An O atom (bonded to 1 In, 1 Ga and 1 Zn at 1.82 to 2.11 Å) in amorphous In-Ga-Zn oxide (In:Ga:Zn = 1:1:2) (defect-free, quenched sample 5) was studied in LAK on r²SCAN geometries (remark: such values missed their lab check; a learned potential made the glass), where its ¹⁷O quadrupolar coupling constant C_Q equals 4.10 MHz.

An O atom (bonded to 2 In and 1 Zn; 3.71 Å from the defect) at an O vacancy holding one H (charge +1; as H on metal; the missing O was bonded to 2 In and 1 Zn; nearest metals In at 2.0 Å, In at 2.2 Å, Zn at 2.6 Å, Ga at 3.4 Å and Ga at 3.6 Å) in amorphous InGaZnO4 was studied in HSE06 on r²SCAN geometries (remark: such values missed their lab check; a learned potential made the glass; includes a lasting rearrangement of the glass), where its ¹⁷O quadrupolar coupling constant C_Q equals 5.27 MHz.

Within HSE06 on r²SCAN geometries, an O atom (bonded to 2 In and 1 Ga at 1.84 to 2.20 Å) in non-crystalline In-Ga oxide of metal composition In:Ga = 1:1 (defect-free, melt-quenched sample 4) (remark: such values missed their lab check; a learned potential made the glass) is found to have a ¹⁷O quadrupolar coupling constant C_Q of 2.89 MHz.

Within r2SCAN, an O atom (bonded to 4 In; 3.89 Å from the defect) at an O vacancy holding two H (charge +2; as one H on metal and a hydroxyl; the missing O was bonded to 4 In; nearest metals In at 2.1 Å, In at 2.5 Å, In at 2.8 Å, In at 2.9 Å and In at 3.5 Å) in amorphous In2O3 (remark: such values missed their lab check; a learned potential made the glass) is found to have a ¹⁷O quadrupolar coupling constant C_Q of 3.54 MHz and an EFG tensor asymmetry of 0.60.

Within r2SCAN, an O atom (bonded to 2 In and 1 Ga; 3.15 Å from the defect) at an O vacancy holding one H (charge -1; as H on metal; the missing O was bonded to 3 In and 1 Zn; nearest metals Zn at 1.9 Å, In at 2.2 Å, In at 2.2 Å, In at 2.8 Å and Zn at 3.5 Å) in amorphous In-Ga-Zn oxide (In:Ga:Zn = 2:1:1) (remark: such values missed their lab check; a learned potential made the glass; it may ionize in a larger cell; metals trap two of the electrons, and in HSE06 such forms are almost never as stable as charge +1) is found to have a ¹⁷O quadrupolar coupling constant C_Q of 5.03 MHz and an EFG tensor asymmetry of 0.34.

Within LAK on r²SCAN geometries, an O atom (bonded to 3 In; 3.96 Å from the defect) at an O vacancy (charge +2; the missing O was bonded to 2 In and 1 Ga; nearest metals Ga at 1.9 Å, In at 2.2 Å, In at 2.2 Å, In at 3.4 Å and In at 3.8 Å) in amorphous In-Ga-Zn oxide (In:Ga:Zn = 3:1:1) (remark: such values missed their lab check; a learned potential made the glass; includes a lasting rearrangement of the glass) is found to have a ¹⁷O quadrupolar coupling constant C_Q of -2.81 MHz.

An O atom (bonded to 4 In; 3.26 Å from the defect) at an O vacancy (charge 0; the missing O was bonded to 3 In; nearest metals In at 1.7 Å, In at 2.0 Å, In at 2.1 Å, In at 3.7 Å and In at 3.7 Å) in non-crystalline In-Ga oxide of metal composition In:Ga = 3:1 was studied in LAK on r²SCAN geometries (remark: such values missed their lab check; a learned potential made the glass; the structure isn't a minimum in HSE06; it may ionize in a larger cell), where its ¹⁷O quadrupolar coupling constant C_Q equals 1.78 MHz.

Within HSE06 on r²SCAN geometries, an O atom (neighbours Ga at 1.89 Å (which has 4 O), Zn at 1.99 Å (4 O), Ga at 1.99 Å (4 O), In at 2.29 Å (5 O); 2.43 Å from the defect) at interstitial H (charge -1; as H on metal; nearest metals Ga at 1.7 Å, In at 2.1 Å, In at 2.4 Å, Zn at 2.8 Å and In at 3.0 Å) in amorphous In-Ga-Zn oxide (In:Ga:Zn = 1:2:1) (remark: such values missed their lab check; a learned potential made the glass; usually not the lowest form at this charge; includes a lasting rearrangement of the glass) is found to have a ¹⁷O quadrupolar coupling constant C_Q of -2.99 MHz and an EFG tensor asymmetry of 0.44.